Computed values

r²SCAN+U run on MoO2 (Fm-3m) finished: rms displacement along one axis at 0 K (Mo) = 0.028 Å, rms displacement along one axis at 0 K (O) = 0.047 Å
r²SCAN+rVV10 run on Nb2Se9 (P-1) finished: rms displacement along one axis at 0 K (Nb) = 0.036 Å, rms displacement along one axis at 0 K (Se) = 0.047 Å
r2SCAN run on CaGeSeO₆ (P312, trigonal) finished: rms displacement along one axis at 0 K (Ca) = 0.048 Å, rms displacement along one axis at 0 K (Ge) = 0.034 Å, rms displacement along one axis at 0 K (Se) = 0.032 Å, rms displacement along one axis at 0 K (O) = 0.052 Å
r²SCAN+rVV10 run on Er₂MgSe₄ (Fd3̄m, cubic) finished: rms displacement along one axis at 0 K (Er) = 0.036 Å, rms displacement along one axis at 0 K (Mg) = 0.059 Å, rms displacement along one axis at 0 K (Se) = 0.043 Å
r2SCAN run on Tl₃ThF₇ (Cmcm, orthorhombic) finished: rms displacement along one axis at 0 K (Tl) = 0.045 Å, rms displacement along one axis at 0 K (Th) = 0.030 Å, rms displacement along one axis at 0 K (F) = 0.073 Å
r2SCAN run on CaZrV2O8 (I-4m2) finished: rms displacement along one axis at 0 K (Ca) = 0.044 Å, rms displacement along one axis at 0 K (Zr) = 0.034 Å, rms displacement along one axis at 0 K (V) = 0.037 Å, rms displacement along one axis at 0 K (O) = 0.061 Å
r²SCAN+U+rVV10 run on Cs₃CoBr₅ (I4/mcm, tetragonal) finished: rms displacement along one axis at 0 K (Cs) = 0.052 Å, rms displacement along one axis at 0 K (Co) = 0.052 Å, rms displacement along one axis at 0 K (Br) = 0.059 Å
r2SCAN run on wolframite InNbO₄ finished: rms displacement along one axis at 0 K (In) = 0.033 Å, rms displacement along one axis at 0 K (Nb) = 0.032 Å, rms displacement along one axis at 0 K (O) = 0.055 Å
r²SCAN+rVV10 run on Ag3NbTe4 (P-43m) finished: rms displacement along one axis at 0 K (Ag) = 0.049 Å, rms displacement along one axis at 0 K (Nb) = 0.038 Å, rms displacement along one axis at 0 K (Te) = 0.043 Å
r2SCAN run on benitoite (BaTiSi₃O₉) finished: rms displacement along one axis at 0 K (Ba) = 0.042 Å, rms displacement along one axis at 0 K (Ti) = 0.038 Å, rms displacement along one axis at 0 K (Si) = 0.041 Å, rms displacement along one axis at 0 K (O) = 0.058 Å
r2SCAN run on Sr2ZnCoO2Se2 (P3m1) finished: rms displacement along one axis at 0 K (Sr) = 0.043 Å, rms displacement along one axis at 0 K (Zn) = 0.048 Å, rms displacement along one axis at 0 K (Co) = 0.046 Å, rms displacement along one axis at 0 K (O) = 0.059 Å, rms displacement along one axis at 0 K (Se) = 0.043 Å
r2SCAN run on Na₂MoO₃(SeO₃) (P2₁3, cubic) finished: rms displacement along one axis at 0 K (Na) = 0.070 Å, rms displacement along one axis at 0 K (Mo) = 0.037 Å, rms displacement along one axis at 0 K (Se) = 0.039 Å, rms displacement along one axis at 0 K (O) = 0.064 Å
r2SCAN run on Cu₂In₂TeS₃ (C2, monoclinic) finished: rms displacement along one axis at 0 K (Cu) = 0.055 Å, rms displacement along one axis at 0 K (In) = 0.042 Å, rms displacement along one axis at 0 K (Te) = 0.039 Å, rms displacement along one axis at 0 K (S) = 0.051 Å
r2SCAN run on Si₃C (P4̄m2, tetragonal) finished: rms displacement along one axis at 0 K (Si) = 0.046 Å, rms displacement along one axis at 0 K (C) = 0.054 Å
r2SCAN run on beta-LaS₂ finished: rms displacement along one axis at 0 K (La) = 0.036 Å, rms displacement along one axis at 0 K (S) = 0.052 Å
r2SCAN run on Al₅C₃N (P6₃mc, hexagonal) finished: rms displacement along one axis at 0 K (Al) = 0.045 Å, rms displacement along one axis at 0 K (C) = 0.050 Å, rms displacement along one axis at 0 K (N) = 0.051 Å
r2SCAN run on LaRh2Si2 (I4/mmm) finished: rms displacement along one axis at 0 K (La) = 0.034 Å, rms displacement along one axis at 0 K (Rh) = 0.033 Å, rms displacement along one axis at 0 K (Si) = 0.048 Å
r²SCAN+rVV10 run on AgBi₂Se₃Cl (P2₁/m, monoclinic) finished: rms displacement along one axis at 0 K (Ag) = 0.053 Å, rms displacement along one axis at 0 K (Bi) = 0.038 Å, rms displacement along one axis at 0 K (Se) = 0.045 Å, rms displacement along one axis at 0 K (Cl) = 0.064 Å
r²SCAN+rVV10 run on TlHoS₂ (R3̄m, rhombohedral) finished: rms displacement along one axis at 0 K (Tl) = 0.045 Å, rms displacement along one axis at 0 K (Ho) = 0.034 Å, rms displacement along one axis at 0 K (S) = 0.052 Å
r²SCAN+rVV10 run on Tl₂AgI₃ (R3̄, rhombohedral) finished: rms displacement along one axis at 0 K (Tl) = 0.050 Å, rms displacement along one axis at 0 K (Ag) = 0.059 Å, rms displacement along one axis at 0 K (I) = 0.049 Å
r2SCAN run on SrCaMo₂O₈ (I4̄m2, tetragonal) finished: rms displacement along one axis at 0 K (Sr) = 0.040 Å, rms displacement along one axis at 0 K (Ca) = 0.052 Å, rms displacement along one axis at 0 K (Mo) = 0.037 Å, rms displacement along one axis at 0 K (O) = 0.069 Å
r²SCAN+U run on BaNiMo2O8 (R-3) finished: rms displacement along one axis at 0 K (Ba) = 0.044 Å, rms displacement along one axis at 0 K (Ni) = 0.042 Å, rms displacement along one axis at 0 K (Mo) = 0.036 Å, rms displacement along one axis at 0 K (O) = 0.063 Å
r2SCAN run on CaBi₂Ta₂O₉ (Cmc2₁, orthorhombic) finished: rms displacement along one axis at 0 K (Ca) = 0.047 Å, rms displacement along one axis at 0 K (Bi) = 0.033 Å, rms displacement along one axis at 0 K (Ta) = 0.027 Å, rms displacement along one axis at 0 K (O) = 0.058 Å
r²SCAN+U run on Sr₂HfMoO₆ (P2₁/c, monoclinic) finished: rms displacement along one axis at 0 K (Sr) = 0.041 Å, rms displacement along one axis at 0 K (Hf) = 0.027 Å, rms displacement along one axis at 0 K (Mo) = 0.030 Å, rms displacement along one axis at 0 K (O) = 0.059 Å